DFT results

HSE06 + spin-orbit coupling run on tetragonal Pd4TiZr2Sb4 (I-42m), electrons as charge carriers finished: highest power factor over relaxation time (with a coefficient of at least 100 microvolt per K, 300 K) = 12 ×10¹⁰ W/(m K² s)